First-principles data

| crystal | symmetry | theory | result | measured |
|---|---|---|---|---|
| orthorhombic Zr₆RhZn₅ | Immm | DFT-r2SCAN | plasma frequency 2.02 eV; vF,rms 2.18 ×10⁵ m/s; ρ0 × λ 28.6 ×10⁻¹⁶ Ω m²; plasma frequency along the direction where it is lowest 1.85 eV; largest intraband plasma frequency 2.25 eV; figure of merit ρλ along the optimal transport axis 23.8 ×10⁻¹⁶ Ω m² | - |
| Ni21In2P6 | Fm-3m | DFT-r2SCAN | occupation n_3p per P atom 3.8; occupied P 3p band center relative to the Fermi level -6.13 eV | - |
| trigonal Y₂Rh₃In | P3̄m1 | DFT-r2SCAN | Vzz(In) -0.50 ×10²¹ V/m²; (Vxx − Vyy)/Vzz at the In site 0.00; abs(CQ) for In 9.30 MHz; highest In NQR frequency 1.55 MHz | - |
| monoclinic ZnAl₂VO₆ | C2/c | r2SCAN+U | energy above the ground-state hull 104 meV per atom; theoretical density 4.07 g/cm^3 | - |
| rhombohedral Y₃VO₆ | R3̄ | r2SCAN+U | mean Bader atomic volume of yttrium 12.8 Å^3; mean Bader atomic volume of vanadium 8.1 Å^3; mean Bader atomic volume of oxygen 14.9 Å^3 | - |
| orthorhombic Y₂Pd₄Ga₃ | Cmce | DFT-r2SCAN | volume-normalized absorption cross section of a small nanosphere in water (400–700 nm) 21 μm²/μm³; volume-normalized absorption cross section of a small nanosphere in water (700–1350 nm) 5.5 μm²/μm³ | - |
| cubic Rb₂IrCl₆ | Fm3̄m | r2SCAN+rVV10 | formation enthalpy -1.5 eV atom⁻¹ | formation enthalpy -290.9 kcal/mol (298 K) |
| trigonal Fr₂AmF₆ | P3̄m1 | DFT-r2SCAN | energy above the ground-state hull 0.0 meV per atom; theoretical density 6.82 g/cm^3; ΔEf with SOC -3.391 eV atom⁻¹ | - |